Computed values

Formula & Symmetry & System & Functional & Remark & Franck–Condon relaxation energy in charge state -1 after a vertical transition from charge state -2 [eV] & Mean number of phonons emitted (Huang–Rhys factor) on relaxing in charge state -1 from the charge -2 geometry & Accepting-mode phonon energy ħΩ for charge state -1, along the -1/-2 configuration coordinate [meV] & Franck–Condon relaxation energy in charge state -2 after a vertical transition from charge state -1 [eV] & Mean number of phonons emitted (Huang–Rhys factor) on relaxing in charge state -2 from the charge -1 geometry & Accepting-mode phonon energy ħΩ for charge state -2, along the -1/-2 configuration coordinate [meV] \\
\hline
beta-trisilicon tetranitride & P6$_{3}$/m & antimony-for-silicon substitution (SbSi), total magnetic moment 0 μB for q = -1 and 1 μB for q = -2 & HISS & it has rearranged away from the named sites; such values missed their lab check & 1.23 & 27 & 40 & 1.06 & 30 & 31 \\